Calculated properties

CdZn4S5 [P3m1], +2% biaxial strain in the (0001) plane, other dimensions held; mBJ; electron effective mass: 0.37 m_e
cubic BaBiLiO$_{6}$Ti [F$\bar{4}$3m], at 12 GPa; revPBE; electron effective mass: 0.35 m_e
monoclinic GeN$_{8}$Si$_{5}$ [Pm], -3% biaxial strain in the (001) plane; GFN1-xTB (tight binding); electron effective mass: 0.78 m_e
monoclinic Ge$_{3}$O$_{8}$Si [C2/m], +0.75% uniaxial strain along [100]; PBEsol; electron effective mass: 0.29 m_e
TiSiC2 [P3m1]; r2SCAN; electron effective mass: 0.90 m_e
wurtzite cadmium telluride, -2% biaxial strain in the (0001) plane; PBEsol; electron effective mass: 0.06 m_e [observed: unstrained CdTe (F-43m): electron mass 0.1 m_e (298 K)]
orthorhombic antimony trioxide [Fdd2]; PBEsol+D3 (remark: doubtful: it relaxed to a cell whose proportions differ from the given one's by over 8%); electron effective mass: 0.72 m_e
tetragonal O$_{6}$SnSr$_{2}$Ti [P4/mmm], +1.12% shear strain between [001] and [100]; LDA (remark: doubtful); electron effective mass: 1.63 m_e